Formula  Case  Functional  Remark  ¹¹⁵In quadrupolar coupling constant C_Q [MHz]  EFG asymmetry parameter η
a-InGaZnO<sub>4</sub> obtained at a quenching rate of 270 K ps⁻¹  In atom (neighbours O at 2.04, 2.10, 2.23, 2.29, 2.33 and 2.63 Å; nearest metal Ga at 2.92 Å; 3.8 Å from the defect) at an O vacancy (charge +2; the missing O was bonded to 1 In, 1 Ga and 1 Zn; nearest metals Ga at 1.7 Å, Zn at 2.4 Å, In at 2.9 Å, Zn at 3.1 Å and In at 3.6 Å)  DFT (r2SCAN)  such values missed their lab check, which had only other elements; a learned potential made the glass; the structure isn't a minimum in HSE06; the sign means little, as η is near 1  184  0.91